Simulation summary

compound	method	excess of the states just below the Fermi level over those just above [%]	density of states on the side that has fewer [per eV per atom]
CrB-type tantalum monoboride	PBEsol	-19.9	0.16